According to r²SCAN, Ba$_{3}$In$_{4}$O$_{9}$ (space group R$\bar{3}$) has a lowest optical phonon at the zone centre (negative if imaginary) of -75.87 cm⁻¹, a mean electronic relative permittivity of 4.302, a long-wavelength refractive index (mean over directions) of 2.074 and a birefringence (extraordinary less ordinary index) of 0.045.